{"formula": "α-quartz SiO₂(0001) slab at a geminal hydroxyl coverage of 9.7 OH/nm²", "case": "etch step (*O)SiCl3 + HF(g) → *OH + SiCl3F(g) (HF breaking the last Si-O back bond; once the site has reacted with 1 HCl), supercell cross-section 1.44 nm²", "xc": "r2SCAN+rVV10", "remark": "charges from the smooth valence density", "net atomic charge of the reacting O in the TS from Bader analysis [e]": -1.56, "net atomic charge of the reacting Si in the TS from Bader analysis [e]": 3.01, "net atomic charge of the reacting F in the TS from Bader analysis [e]": -0.80, "net atomic charge of the reacting H in the TS from Bader analysis [e]": 0.70}